amorphous SiO2 with 4.1 OH per nm², carrying the product of O-H* + Mo(MeCp)(CO)2(NO) → O-Mo(CO)2(NO)* + MeCpH, reaction Mo(CO)2(NO)* + H2 → Mo(CO)(NO)(H2)* + CO, lateral cell area: 1.45 nm² / ωB97M-V//r²SCAN+rVV10 (remark: not checked against measurements; one patch of a glass that a learned potential made; the saddle may be that of another motion; the slab has a lower form) / transition-state energy relative to the adsorbed state: 1.22 eV / TS energy relative to separated reactants: 0.88 eV
OH-terminated amorphous HfO2 (6.7 OH nm⁻²), reaction [C4H9S]* + InMe3 → Me* + [C4H9S]InMe2 (InMe3 = trimethylindium) at a full inhibitor layer of butanethiol (bound by BuSH + OH* → C4H9S* + H2O; 3.3 per nm²), lateral cell area: 1.19 nm² / HSE06-D3(BJ)//r²SCAN+rVV10 (remark: not checked against measurements; from a constrained structure, not a true saddle; one patch of a glass that a learned potential made; the products lie above the transition state) / TS energy relative to separated reactants: -0.11 eV
bare W(110) surface, reaction HfCl4 → HfCl3* + Cl* at a full inhibitor layer of 1,2-ethanedithiol (bound by ethanedithiol → C2H5S2* + ½ H2; 3.4 per nm²), less one molecule per cell,, 1.48 nm² supercell, gas pressure 10 Pa / transition-state theory on r²SCAN+rVV10 (remark: not checked against measurements; an unconfirmed saddle; the product can fall back, so it assumes a further step that takes 1 s; with estimated vibrations) / log10 of the net rate per site in s⁻¹ at 150 °C, ignoring competing reactions: -4.4 / log10 of the net rate per site in s⁻¹ at 250 °C, ignoring competing reactions: -3.5 / log10 of the net rate per site in s⁻¹ at 350 °C, ignoring competing reactions: -2.8
bare Cu(111) surface, reaction Ru(PhEt)(Et-chd) → Ru(PhEt)* + Et-chd* (Ru(PhEt)(Et-chd) = (1-ethyl-1,4-cyclohexadiene)(ethylbenzene)ruthenium) at a full inhibitor layer of butanethiol (bound by BuSH → C4H9S* + ½ H2; 6.1 per nm²), lateral cell area: 1.48 nm² / rev-vdW-DF2//r²SCAN+rVV10 (remark: not checked against measurements; a structure isn't fully relaxed; a surface atom is drawn up, over an unknown barrier; from a constrained structure, not a true saddle; its electronic state is in doubt) / TS energy relative to separated reactants: 4.18 eV / transition-state energy relative to the adsorbed state: 4.74 eV / transition-state destabilization by the inhibitor (positive if raised), inhibited minus uninhibited surface at their respective best sites: 3.97 eV
bare TiN(100), reaction RuO4 → RuO3* + O* at a full inhibitor layer of benzaldehyde (bound by benzaldehyde → benzaldehyde*; 2.2 per nm²), less one molecule per cell,, 1.78 nm² cell / optB88-vdW//r²SCAN+rVV10 (remark: not checked against measurements; its electronic state is in doubt; other bonds change too) / ΔE, separated reactants → adsorbed products: -7.67 eV
hydroxylated monoclinic ZrO2(-111), with 4.5 bridging OH per nm², reaction O-H* + MoO2(acac)2 → O-MoO2(acac)* + Hacac (MoO2(acac)2 = bis(acetylacetonato)dioxomolybdenum), 1.33 nm² cell / ωB97M-V//r²SCAN+rVV10 (remark: r2SCAN+rVV10 missed its lab check on barriers; includes a rearrangement of the surface) / transition-state energy relative to the adsorbed state: 0.95 eV
amorphous TiO2 with 4.1 OH per nm², carrying the product of O-H* + Mo(MeCp)(CO)2(NO) → O-Mo(CO)2(NO)* + MeCpH, reaction Mo(CO)2(NO)* + H2 → MoH(CO)2(NO)* + H* (with that H on an atom that held the fragment), 1.46 nm² cell, gas at 10 Pa / transition-state theory on r²SCAN+rVV10 (remark: not checked against measurements; one patch of a glass that a learned potential made; with estimated vibrations) / Arrhenius activation energy of the reaction from the adsorbed state at 250 °C: 0.83 eV / log10 of the frequency factor for reaction of the adsorbed molecule in s⁻¹ at 250 °C: 14.1 / log10 of the forward rate constant from the adsorbed state (s⁻¹) at 250 °C: 6.2 / log10(k_rev/s⁻¹) at 250 °C: 5.3 / log10 of the site-normalised forward rate (s⁻¹) at 250 °C, reverse step neglected: -3.1
clean C54-TiSi2(001), reaction C4H10O3P* + H2 → BuPO3H2 + H* at a full inhibitor layer of butylphosphonic acid (bound by BuPO3H2 → PC4H10O3* + H*; 3.8 per nm²), lateral cell area: 1.57 nm² / RPBE//r²SCAN+rVV10 (remark: r2SCAN+rVV10 missed its lab check on layers' densities and losses; the slab has a lower form) / ΔE, separated reactants → adsorbed products: 0.49 eV / reaction energy including product desorption, relative to the separated reactants: 1.36 eV / annealed-surface reaction energy, separated reactants to separated products: 1.07 eV / reaction energy for desorption of the gaseous product: 0.87 eV
amorphous Al2O3 with 7.2 OH per nm², reaction O-H* + Ru(acac)2(CO)2 → O-Ru(acac)(CO)2* + Hacac (Ru(acac)2(CO)2 = bis(acetylacetonato)dicarbonylruthenium), 2.22 nm² cell / optB88-vdW//r²SCAN+rVV10 (remark: r2SCAN+rVV10 missed its lab check on barriers; one patch of a glass that a learned potential made; the slab has a lower form) / transition-state energy relative to the adsorbed state: 1.75 eV / TS energy relative to separated reactants: 0.09 eV
disordered RuO2 layer on Ru(0001), with 3.8 OH per nm² (a model of ruthenium's native oxide), reaction Ru(EtCp)2 → C14H17Ru* + H* (by C-H scission; Ru(EtCp)2 = bis(ethylcyclopentadienyl)ruthenium) at a full inhibitor layer of acetylacetone (enol) (bound by Hacac + OH* → C5H7O2* + H2O; 2.5 per nm²), less one molecule per cell,, 1.57 nm² cell, gas at 10 Pa / transition-state theory on rev-vdW-DF2//r²SCAN+rVV10 (remark: not checked against measurements; its electronic state is in doubt; one patch of a glass that a learned potential made; with estimated vibrations) / Arrhenius activation energy of the reaction from the adsorbed state at 250 °C: 2.08 eV / log10 of the forward rate constant from the adsorbed state (s⁻¹) at 250 °C: -6.5 / log10(k_rev/s⁻¹) at 250 °C: 3.2 / log10 of the site-normalised forward rate (s⁻¹) at 250 °C, reverse step neglected: -11.0
hydroxylated rutile SnO2(110), with 4.7 terminal OH and 4.7 bridging OH per nm², bis(ethylcyclopentadienyl)ruthenium adsorbed on a full inhibitor layer of (dimethylamino)trimethylsilane (bound by SiMe3(NMe2) + H* → SiC3H9* + C2H7N; 2.3 per nm²), less one molecule per cell,, lateral cell area: 1.29 nm² / transition-state theory on optB88-vdW//r²SCAN+rVV10 (remark: not checked against measurements; sensitive to the slab's thickness; with estimated vibrations) / Arrhenius desorption activation energy of the intact molecule at 250 °C: 1.20 eV / log10 of the rate constant for non-dissociative desorption in s⁻¹ at 150 °C: 3.9 / log10 of the rate constant for non-dissociative desorption in s⁻¹ at 250 °C: 6.7 / log10 of the rate constant for non-dissociative desorption in s⁻¹ at 350 °C: 8.5
bare Mo(110) surface, MoF6 adsorbed on a full inhibitor layer of pyridine (bound by pyridine → C5H4N* + ½ H2; 4.6 per nm²), lateral cell area: 1.54 nm² / rev-vdW-DF2//r²SCAN+rVV10 (remark: not checked against measurements; the adsorbed precursor is ionized, so this holds only at about one per cell) / non-dissociative adsorption energy (negative if bound): -1.99 eV
Si(100)-(2×1), with one H on each dimer atom, carrying the product of Ru(dmbd)(CO)3 → Ru(dmbd)(CO)2* + CO, H2 adsorbed, 1.18 nm² cell / transition-state theory on HSE06-D3(BJ)//r²SCAN+rVV10 (remark: not checked against measurements) / Arrhenius desorption activation energy of the intact molecule at 250 °C: 0.01 eV / log10 of the rate constant for non-dissociative desorption in s⁻¹ at 150 °C: 12.5 / log10 of the rate constant for non-dissociative desorption in s⁻¹ at 250 °C: 12.5 / log10 of the rate constant for non-dissociative desorption in s⁻¹ at 350 °C: 12.5 / log10 of the rate constant for non-dissociative desorption in s⁻¹ at 450 °C: 12.5
native cobalt oxide, modelled as wurtzite CoO(0001) with 5.7 bridging OH/nm², reaction [C4H9O3P]H* + Ru(EtCp)2 → [C4H9O3P]Ru(EtCp)* + EtCpH (Ru(EtCp)2 = bis(ethylcyclopentadienyl)ruthenium) at a full inhibitor layer of butylphosphonic acid (bound by BuPO3H2 → PC4H10O3* + H*; 2.8 per nm²), 1.40 nm² supercell, gas pressure 10 Pa / transition-state theory on r²SCAN+rVV10 (remark: not checked against measurements; the separated products may be too high; with estimated vibrations) / Ea,des of the gaseous product at 250 °C (Arrhenius): 1.64 eV / log10 of the attempt frequency for desorption of the volatile product in s⁻¹ at 250 °C: 19.0 / log10 of the desorption rate constant of the gaseous product in s⁻¹ at 250 °C: 3.2
bare Ta(110) surface, reaction Ru(EtCp)2 → C14H17Ru* + H* (by C-H scission; Ru(EtCp)2 = bis(ethylcyclopentadienyl)ruthenium), 1.23 nm² supercell, gas pressure 10 Pa / transition-state theory on optB88-vdW//r²SCAN+rVV10 (remark: r2SCAN+rVV10 missed its lab check on sticking probabilities; with estimated vibrations) / log10(k_rev/s⁻¹) at 250 °C: 3.2 / log10 of the reactive sticking coefficient at 250 °C: 0.0
bare Ru(0001), bis(ethylcyclopentadienyl)ruthenium adsorbed on a full inhibitor layer of octylphosphonic acid (bound by OctPO3H2 → PC8H18O3* + ½ H2; 5.7 per nm²), 1.57 nm² cell, gas at 10 Pa / transition-state theory on r²SCAN+rVV10 (remark: not checked against measurements; with estimated vibrations) / base-10 logarithm of the equilibrium fractional coverage of the intact adsorbate at 250 °C, without reactions: -10.7
H-capped germanium (100)-(2×1) surface, one H on each atom of the dimers, tetrakis(dimethylamido)hafnium adsorbed, 1.28 nm² supercell, gas pressure 10 Pa / transition-state theory on rev-vdW-DF2//r²SCAN+rVV10 (remark: not checked against measurements) / base-10 logarithm of the equilibrium fractional coverage of the intact adsorbate at 250 °C, without reactions: -10.1
pristine Si–Co–Si trilayer-terminated CoSi2(111), MoO2Cl2 adsorbed on a full inhibitor layer of aniline (bound by aniline → C6H6N* + H*; 3.6 per nm²), lateral cell area: 1.10 nm² / transition-state theory on optB88-vdW//r²SCAN+rVV10 (remark: not checked against measurements; with estimated vibrations) / Arrhenius desorption activation energy of the intact molecule at 400 °C: 0.59 eV / log10 of the rate constant for non-dissociative desorption in s⁻¹ at 250 °C: 10.7 / log10 of the rate constant for non-dissociative desorption in s⁻¹ at 400 °C: 12.0 / log10 of the rate constant for non-dissociative desorption in s⁻¹ at 550 °C: 12.8
amorphous MoO3 with 4.1 OH/nm² (model of the native oxide on Mo), reaction Ru(tmm)(CO)3 → Ru(tmm)(CO)2* + CO (Ru(tmm)(CO)3 = tricarbonyl(trimethylenemethane)ruthenium) at a full inhibitor layer of pyridine (bound by pyridine → C5H4N* + H*; 2.0 per nm²), lateral cell area: 1.46 nm² / rev-vdW-DF2//r²SCAN+rVV10 (remark: not checked against measurements; its electronic state is in doubt; one patch of a glass that a learned potential made) / TS energy relative to separated reactants: 0.93 eV / transition-state destabilization by the inhibitor (positive if raised), inhibited minus uninhibited surface at their respective best sites: 0.07 eV / ΔE, separated reactants → adsorbed products: 0.65 eV / reaction energy including product desorption, relative to the separated reactants: 0.99 eV
Ru(0001) with a quarter monolayer of hcp-hollow O in a (2×2) cell, compared with amorphous SiO2 at 4.1 OH nm⁻², initial uptake of methoxo(methyl)bis(methylcyclopentadienyl)hafnium with no inhibitor, precursor partial pressure 10 Pa / transition-state theory on rev-vdW-DF2//r²SCAN+rVV10 (no better than guessing on published processes) (remark: this method missed its lab check on sticking probabilities; first steps on ideal surfaces, not a film's selectivity; one patch of a glass that a learned potential made; the reference surface relaxed to a lower form; the slab has a lower form; this approach missed its lab check on selectivity) / log10 rate ratio of uptake, O-covered Ru versus SiO2, at 150 °C: 0.1 / log10 rate ratio of uptake, O-covered Ru versus SiO2, at 250 °C: 0.9
amorphous Si3N4 with surface densities of 4.3 NH2 and 4.3 NH per nm², reaction [C8H17O3P]H* + HfCp(NMe2)3 → [C8H17O3P]Hf(C5H5)(NMe2)2* + HNMe2 (HfCp(NMe2)3 = (cyclopentadienyl)tris(dimethylamido)hafnium) at a full inhibitor layer of octylphosphonic acid (bound by OctPO3H2 + NH2* → PC8H18O3* + NH3; 4.3 per nm²), less one molecule per cell,, 1.16 nm² supercell, gas pressure 10 Pa / transition-state theory on r²SCAN+rVV10 (remark: not checked against measurements; its edge-sharing tetrahedra may be unusually reactive; one patch of a glass that a learned potential made; the reference layer relaxed to a lower form; the slab has a lower form; with estimated vibrations) / log10 of the net rate per site in s⁻¹ at 150 °C, ignoring competing reactions: -17.4 / log10 of the net rate per site in s⁻¹ at 250 °C, ignoring competing reactions: -15.3 / log10 of the net rate per site in s⁻¹ at 350 °C, ignoring competing reactions: -13.8
bare C54-TiSi2(001) versus amorphous Si3N4 with 4.3 NH2 and 4.3 NH per nm², initial uptake of tris(acetylacetonato)ruthenium with no inhibitor, precursor partial pressure 10 Pa / transition-state theory on rev-vdW-DF2//r²SCAN+rVV10 (no better than guessing on published processes) (remark: this method missed its lab check on sticking probabilities; first steps on ideal surfaces, not a film's selectivity; one patch of a glass that a learned potential made; the slab has a lower form; this approach missed its lab check on selectivity; uptake on TiSi2(001) may be too high) / log10(rate on TiSi2(001) / rate on Si3N4) at 150 °C: 16 / log10(rate on TiSi2(001) / rate on Si3N4) at 250 °C: 14.4 / log10(rate on TiSi2(001) / rate on Si3N4) at 350 °C: 13.3
bare Pt(111) surface, reaction Hf(NMe2)4 → Hf(NMe2)3* + NMe2* (Hf(NMe2)4 = tetrakis(dimethylamido)hafnium) at a full inhibitor layer of butylphosphonic acid (bound by BuPO3H2 → PC4H10O3* + ½ H2; 4.8 per nm²), less one molecule per cell,, 1.67 nm² supercell, gas pressure 10 Pa / transition-state theory on r²SCAN+rVV10 (remark: not checked against measurements; a surface atom is drawn up, over an unknown barrier; from a constrained structure, not a true saddle; the final products' energy is unknown; the reference layer relaxed to a lower form; with estimated vibrations) / log10 of the net rate per site in s⁻¹ at 150 °C, ignoring competing reactions: -40.6 / log10 of the net rate per site in s⁻¹ at 250 °C, ignoring competing reactions: -34.2 / log10 of the net rate per site in s⁻¹ at 350 °C, ignoring competing reactions: -29.9
hydroxyl-covered wurtzite ZnO(0001) (bridging OH coverage 5.6 nm⁻²), bis(ethylcyclopentadienyl)ruthenium adsorbed on a full inhibitor layer of butanethiol (bound by BuSH + OH* → C4H9S* + H2O; 5.5 per nm²), less one molecule per cell,, 1.44 nm² supercell, gas pressure 10 Pa / transition-state theory on HSE06-D3(BJ)//r²SCAN+rVV10 (remark: not checked against measurements; the polar slab has an unscreened field; with estimated vibrations) / base-10 logarithm of the equilibrium fractional coverage of the intact adsorbate at 250 °C, without reactions: -9.8
Ru(chd)(CO)3-dosed a-Ta2O5, 4.7 OH/nm², i.e. Ru(chd)(CO)3 → Ru(chd)(CO)2* + CO, reaction Ru(chd)(CO)2* + H2 → Ru(chd)(CO)2(H2) (which leaves the surface), lateral cell area: 1.27 nm² / optB88-vdW//r²SCAN+rVV10 (remark: not checked against measurements; one patch of a glass that a learned potential made; the precursor's own reaction is doubtful; the saddle may be that of another motion; the slab has a lower form) / transition-state energy relative to the adsorbed state: 0.54 eV / TS energy relative to separated reactants: 0.43 eV
native oxide of tungsten, modeled as amorphous WO3 with 4.1 OH per nm², HfCl4 adsorbed on a full inhibitor layer of trimethoxy(propyl)silane (bound by Si(nPr)(OMe)3 + H* → SiC5H13O2* + CH4O; 2.0 per nm²), 1.46 nm² supercell, gas pressure 10 Pa / transition-state theory on optB88-vdW//r²SCAN+rVV10 (remark: not checked against measurements; one patch of a glass that a learned potential made; with estimated vibrations) / base-10 logarithm of the equilibrium fractional coverage of the intact adsorbate at 250 °C, without reactions: -4.6
pristine Ru(0001) against hydroxylated m-ZrO2(-111) carrying 4.5 μ-OH per nm², initial uptake of (1,3-cyclohexadiene)(p-cymene)ruthenium with no inhibitor, precursor partial pressure 10 Pa / transition-state theory on rev-vdW-DF2//r²SCAN+rVV10 (no better than guessing on published processes) (remark: this method missed its lab check on sticking probabilities; first steps on ideal surfaces, not a film's selectivity; the limits are for a further step that takes 1 s or no time; this approach missed its lab check on selectivity; uptake on Ru(0001) may be too high; uptake on ZrO2 may be too low) / minimum log10 ratio of the uptake rate on Ru(0001) to that on ZrO2 at 150 °C: 7.9 / minimum log10 ratio of the uptake rate on Ru(0001) to that on ZrO2 at 250 °C: 7.5 / minimum log10 ratio of the uptake rate on Ru(0001) to that on ZrO2 at 350 °C: 7.2 / upper limit of log10 of the uptake rate on Ru(0001) over that on ZrO2 at 150 °C: 15.8 / upper limit of log10 of the uptake rate on Ru(0001) over that on ZrO2 at 250 °C: 15.8 / upper limit of log10 of the uptake rate on Ru(0001) over that on ZrO2 at 350 °C: 16.3